First-principles data

When ScPd6Cu (P4/mmm) is calculated with DFT-r2SCAN, the reflectance (λ = 450 nm) is 65 %, the reflectance (λ = 550 nm) is 56 %, the reflectance (λ = 633 nm) is 50 % and the reflectance (λ = 650 nm) is 51 %.